Computed values

Task: estimate the DFT-PBEsol result for monoclinic Al₂Ga₂PAs₂Sb (space group Cm, monoclinic).
Answer: harmonic mean of the directional hole effective masses 0.160 m_0, GH 39.05 GPa, Hill-averaged Young's modulus 98.27 GPa, maximum zone-centre phonon frequency ω_max of the modelled cell 385.8 cm-1 and mixing energy relative to Ga₄PAs₂Sb and Al₄PAs₂Sb in the Cm structure 12.13 meV per atom

Task: estimate the DFT-PBEsol result for monoclinic Al₃InO₆ (space group Pc, monoclinic) (remark: doubtful).
Answer: harmonic mean of the directional hole effective masses 2.551 m_0

Q: What does DFT (LDA) give for monoclinic CsLiAu₂S₂ (space group C2/m, monoclinic)?
A: The harmonic mean of the directional hole effective masses is 1.005 m_0.

Task: estimate the DFT-r2SCAN result for monoclinic HfGeSi₂O₈ (space group P2₁, monoclinic) (remark: doubtful).
Answer: harmonic mean of the directional hole effective masses 5.402 m_0

Q: What does vdW-DF-C09 give for monoclinic GaAl₅PSb₅ (space group Pm, monoclinic)?
A: The harmonic mean of the directional hole effective masses is 0.150 m_0.

Q: What does RPBE give for tetragonal Sc₃InAlN₅ (space group I4mm, tetragonal)?
A: The harmonic mean of the directional hole effective masses is 0.348 m_0.

Task: estimate the WC result for monoclinic HfZr₂TiS₆O₂ (space group C2, monoclinic).
Answer: harmonic mean of the directional hole effective masses 0.676 m_0

Q: What does r2SCAN+rVV10 give for a sheet of monoclinic Ga₂SeS (space group C2/m, monoclinic) (2 layers thick)?
A: The harmonic mean of the directional hole effective masses is 3.787 m_0.